Simulation summary

When RuCo2PtSi8 (P4/mmm) is calculated with SCAN (remark: doubtful: it includes the strain energy of another functional's geometry), the formation energy is -0.43 eV/atom.

We ran vdW-DF on W2Ag (Cmmm) (remark: doubtful: it includes the strain energy of another functional's geometry) and found that its formation energy is 0.63 eV/atom.

We ran LDA on V2Mo2O11 (R-3m) (remark: doubtful: it includes the strain energy of another functional's geometry) and found that its formation energy is -2.32 eV/atom.

We ran r2SCAN+rVV10 on SnSiSb2 (R3m) and found that its formation energy is 0.24 eV/atom.